First-principles data

Compound	Symmetry	Method	Remark	Magnetization M [μB/atom]
C1 I2 O3 Pb2	P4/mbm	r2SCAN+rVV10	-	0.00
Au5 Hg1	C2/m	r2SCAN	-	0.00
Li1 Mg4 Sn2	P4/mmm	PBEsol	-	0.00
Li1 Sc1 Se2	P3m1	r2SCAN+rVV10	-	0.00
Mg1 P2 Sn1	Pmc21	r2SCAN	-	0.00
As1 La4 Nb3 O16	P-4	r2SCAN	-	0.00
N3 Sn1 Ta1	Cc	r2SCAN	-	0.00
Ga1 Hg1 Li2	F-43m	r2SCAN	-	0.00
Ga1 Na1 Te2	I-42d	r2SCAN	-	0.00
W2ReOs4BeB2	Cmc21	r2SCAN	-	0.00
Ba1 Cr1 Se2	Pmmn	r2SCAN	the magnetic order is undecided	1.00
Ag3 S2 Tl1	C2/m	r2SCAN	-	0.00
Ca2 La2 N3	R-3m	r2SCAN	-	0.00
Y2Mg3Pd	P4/mmm	PBEsol	-	0.00
Li1 Mo1 N2	P63/mmc	r2SCAN	the magnetic order is undecided	0.00
As3 Na1 O12 Sn2	R-3c	r2SCAN+rVV10	-	0.00